Computed values

the cleavage of the Si-O bond in SiH2(SiH3)-OH (Si cluster model) by aqueous HF (plus 3 explicit H2O, etchant conc. 1 M, proceeding associatively) was studied in LC-ωPBE-D3(BJ)/SMD//B3LYP-D4 (remark: this method missed its lab check; the change with temperature is unreliable), where its log₁₀(k_TST/s⁻¹) per bond (80 °C, [etchant] = 1 M) equals 3.0. A Rh dopant on a Si site in β-Si3N4 was studied in r2SCAN with HSE06 band edges (remark: less sure for a partly filled d or f shell; an unsure finite-size correction; the host's gap may be too narrow), where its E(2-/4-) - E_VBM equals 4.71 eV and its E_CBM - E(2-/4-) equals 1.06 eV. Within DFT (r2SCAN), an O atom (neighbours Zn at 1.90 Å (which has 3 O), Ga at 1.94 Å (4 O), Zn at 1.98 Å (4 O), In at 2.48 Å (6 O)) in amorphous InGaZnO4 of low density (4.75 g/cm³) (defect-free, quenched sample 2) (remark: not checked against measurements; a learned potential made the glass) is found to have an initial-state O 1s core-level binding energy shift relative to the O average in the defect-free film of 0.59 eV. Within ωB97M-V/SMD//B3LYP-D4, the fourth intermediate in the aqueous cleavage of the Si-N bond of SiF3-NHSiH3 (a cluster model of silicon nitride) by water (helped by H3PO4) (3 further explicit waters, etchant at 1 mol/L, associative path; at this point: adduct) is found to have a Wiberg bond order between the central Si and the leaving N of 0.45, an intrinsic atomic orbital partial charge on the central silicon atom of 1.92 e and a net atomic charge of the leaving N from IAO population analysis of -0.93 e.